Calculated properties

In the lab, CuInS2 (chalcopyrite, I-42d) shows a band gap of 1.43 eV.
Q: What does r2SCAN meta-GGA give for CuInS2 in Pna21?
A: The r2SCAN band gap without spin-orbit coupling is 0.40 eV.

Task: estimate the r2SCAN+U result for CeMo3(BO3)4 in R32.
Answer: volume per atom 11 Å3/atom

Task: estimate the r2SCAN meta-GGA result for K3Th2NpN6 in C2/m.
Answer: nearest-neighbour bond length d(Np–N) 2.15 angstrom, nearest-neighbour bond length d(Th–N) 2.45 angstrom and nearest-neighbour bond length d(K–N) 2.90 angstrom

Q: What does r2SCAN meta-GGA give for Mg8In3 in C2/m?
A: The width of the photon-energy range with hyperbolic dispersion is 0.00 eV and the mean imaginary dielectric constant ε₂ due to interband transitions at wavelengths of 800 to 2500 nm is 61.

Task: estimate the r2SCAN meta-GGA result for Ni5RhZn4 in P4/mmm.
Answer: width of the photon-energy range with hyperbolic dispersion 0.00 eV and mean imaginary dielectric constant ε₂ due to interband transitions at wavelengths of 800 to 2500 nm 41

Q: What does HSE06 hybrid DFT give for C6H10CuN2O6S in P-1?
A: The calculated direct band gap is 3.65 eV.

Q: What does r2SCAN meta-GGA give for Cu3Ag in C2/m?
A: The Cu 3d partial density of states at the Fermi level per eV per Cu atom is 0.089 and the Ag 4d partial density of states at the Fermi level per eV per Ag atom is 0.044.

Task: estimate the r2SCAN meta-GGA result for NaBa2NpO6 in C2/m.
Answer: energy above hull (E_hull) 0.0 meV/atom, cohesive energy (E_coh) 5.57 eV atom⁻¹, ρ_calc 6.59 g/cm3 and formation energy E_f calculated with spin–orbit coupling (SOC) -2.958 eV atom⁻¹

Q: What does HSE06 hybrid DFT give for NaLi2Bi in Fm-3m?
A: The calculated electronic band gap is 0.8 eV.

Q: What does r2SCAN+rVV10 give for CaLa2Se4 in I-42d?
A: The electron band mass is 0.74 m_0.

Task: estimate the HSE06 hybrid DFT result for ZrNbN in P4/nmm.
Answer: calculated electronic band gap 0.0 eV

Q: What does r2SCAN meta-GGA give for La2Co2Al2C in C2/m?
A: The nearest-neighbour bond length d(Co–C) is 1.76 angstrom, the nearest-neighbour bond length d(Co–Al) is 2.40 angstrom and the nearest-neighbour bond length d(La–C) is 2.77 angstrom.

Task: estimate the r2SCAN meta-GGA result for Hf2TiIr3 in Immm.
Answer: average Bader volume per Hf atom 12.7 Å3, average Bader volume per Ti atom 8.6 Å3 and average Bader volume per Ir atom 22.4 Å3

Q: What does r2SCAN meta-GGA give for NiRh3Zn6 in P21/m?
A: The Vzz(Ni) is -2.44 ×10²¹ V/m², the ηQ(Ni) is 0.03, the magnitude of e²qQ/h at the Ni site is 9.55 MHz and the highest nuclear quadrupole resonance frequency of nickel is 4.77 MHz.

Q: What does r2SCAN+U give for NiV5(PO4)6 in P1?
A: The hole effective mass mh* at 5° from [010] is 9.0 m_0.

Task: estimate the r2SCAN meta-GGA result for Hf4C2SbS in P-6m2.
Answer: average Bader volume per Hf atom 12.8 Å3, average Bader volume per C atom 14.6 Å3, average Bader volume per Sb atom 27.4 Å3 and average Bader volume per S atom 20.8 Å3